First-principles data

TASK gives the H-decorated O vacancy close to the interface of SiO2 on Si(001) (a-SiO2 side of interface 1, d = 5.3 Å) (remark: one site in one model; one charge is only metastable; the same calculation in HSE06 missed its lab check) a trap energy ET − EV for the 0/-1 transition, referenced to the Si valence band of 1.26 eV.